{"formula": "C on Si's site near the interface of nitrided SiO2 on the polar faces of 4H-SiC", "case": "d = 2.7 Å into a-SiO2 from interface #2, 4H-SiC(000-1) (C face)/SiO2 (nitrided), site CN = 4 (to O)", "xc": "r2SCAN meta-GGA", "remark": "one site in one model; shallow levels aren't counted", "lowest-energy charge state throughout the 4H-SiC gap [e]": 0.00}